## amorphous 1:3:2 indium-gallium-zinc oxide, Zn atom (bonded to 4 O; 2.46 Å from the defect) at interstitial H (charge +1; as a hydroxyl; nearest metals Zn at 2.5 Å, In at 2.5 Å, Ga at 2.5 Å, Zn at 2.6 Å and In at 2.7 Å)
r²SCAN results
remark: not checked against measurements; a learned potential made the glass; without the cell's charged background, about 0.2 eV higher per unit of positive charge; with the core hole its sign may differ
initial-state Zn 1s core-level binding energy shift relative to the Zn average in the defect-free film: 0.60 eV
defect-induced initial-state shift in the Zn 1s binding energy of the same atom: 0.08 eV

## a-BN with sp² hybridization, reaction B-N + H2 → B-H + H-N of one molecule with one B-N bond, at one 1.51 Å bond picked for a low transition state and for a low product, with the attacked B bonded to 3 N, and the leaving N to 3 B at angles of 105° and 135° to the bond, before the molecule comes
r2SCAN+rVV10 results
remark: the glass is a bond-switching model
net Bader charge of the boron atom under attack: 2.28 e
Bader charge on the leaving N atom: -2.23 e

## isolated Co atom on suspended defect-free single-layer 2H-WSe2, strained 6% biaxially in tension
rev-vdW-DF2 on r2SCAN+rVV10 geometries results
remark: the same calculation in r2SCAN+rVV10 missed its lab check
E_sheet + E_free atom − E_sheet+atom at the most stable site: 3.46 eV

## the reaction CH3NH* → CH3* + NH* on Mo(321)
harmonic transition-state theory on optB88-vdW//rev-vdW-DF2 results
remark: the same calculation in rev-vdW-DF2 missed its lab check on barriers
log10 k_fwd (s⁻¹) at 200 °C: -1.5
log10 k_fwd (s⁻¹) at 300 °C: 1.2
log10 k_fwd (s⁻¹) at 400 °C: 3.0
log₁₀(k_−1/s⁻¹), reverse step, per site with θ = 1 for each reacting adsorbate, T = 300 °C: -7.8

## ordered Hf0.5Zr0.5O2 (Pc, No. 7), interstitial tantalum diffusion, an ordered alloy, path: the lowest for long-range travel along one line, charge +2
PBEsol results
remark: a rival form or path lies close; not checked against measurements
pressure derivative of the migration barrier, dE_m/dP: 3.0 Å3

## [Sn(SO4)(OH)2(H2O)3] (solvent: water), octahedral, singlet, ligand bound by 1 sulfuryl O; ligand, in any protonation state: sulfate
ωB97M-V/SMD//B3LYP-D4 with no outer waters results
HOMO eigenvalue: -10.422 eV
LUMO energy (may be a diffuse state): 0.028 eV
solvation free energy (continuum model): -260.4 kJ mol⁻¹
dipole moment μ: 19.34 D

## two-atom system of uncharged Mn and Xe in free space, lowest-energy state found, zero impact parameter, as a function of c.m. collision energy
scalar-relativistic LDA results
remark: not checked against measurements
distance of closest approach r0 at E = 1000 eV: 0.619 angstrom
distance of closest approach r0 at E = 3000 eV: 0.4431 angstrom

## monoclinic hafnium oxide (P2_1/c, No. 14), interstitial manganese diffusion, path: the lowest for long-range travel within one plane, charge +3
HSE06 results
remark: a rival form or path lies close; the supercell may bias an open shell's anisotropy; not checked against measurements
strain derivative of the migration barrier for biaxial strain in the (001) plane (tensile positive): -65 meV/%
strain derivative of the migration barrier for uniaxial stress along [100] (tensile strain positive): -69 meV/%

## WOCl4 on Ru(0001) with every fcc hollow filled by H, 0.99 intact molecules per nm²
r2SCAN+rVV10 results
remark: not checked against measurements
adsorption energy E_ads (negative = exothermic): -0.72 eV

## process ZrH2F2(g) + e⁻ → ZrH2F(g) + F⁺(g) + 2e⁻
CCSD(T)//ωB97X-D3(BJ) results
remark: not checked against measurements
thermochemical threshold at 0 K: 24.29 eV

## SiH3* → SiH2* + H* on Cu(111)
rev-vdW-DF2 results
breaking Si-H bond distance at the TS: 2.16 angstrom
magnitude of the imaginary frequency at the transition state in the rigid-slab approximation: 585 1/cm
q_ads(TS), net Bader charge: -0.05 e
zero-point energy contribution to the forward activation barrier: -0.08 eV

## lutetium-doped ZrO2, antipolar orthorhombic phase (Pbca), 18.8% of cation sites doped, 4.69% of oxygen sites vacant as compensation, zero stress, one Zr26Lu6O61 special quasirandom structure (SQS)
LDA results
remark: not checked against measurements; the polar phase is strongly distorted; a more distorted form of the stress-free antipolar phase is lower
total energy relative to the ferroelectric orthorhombic phase (Pca21): -0.9 meV per formula unit

## wz-AlN:Mg,Hf with 25% Mg and 25% Hf as percentages of all cation sites, zero stress, one Al24Mg12Hf12N48 special quasirandom structure (SQS)
LDA results
ε⊥(0) relative to c at fixed strain: 9.78
c-axis static dielectric constant, strain-clamped: 16.26

## gas-phase dissociation YCp⁻ → Y + Cp⁻
ωB97M-V//ωB97X-D3(BJ) results
remark: not checked against measurements; an atom's spin-orbit lowering may be too small
dissociation energy D_0: 2.59 eV

## bare α-Al2O3(0001), etch step *OH + *OH → *O + H2O(g) (H2O forming from OH and a neighbouring OH; once the site has reacted with 2 HBr), 1.37 nm² cell
RPBE//r2SCAN+rVV10 results
remark: not checked against measurements; the initial surface may have a lower form; the product is barely a minimum
reaction energy (to the adsorbed products, before desorption): 1.09 eV

## CH3C(CH)OH/Ir(211) adsorption system
rev-vdW-DF2 results
remark: this method missed its lab check
formation energy w.r.t. CH4(g) + H2O(g) + H2(g): 1.64 eV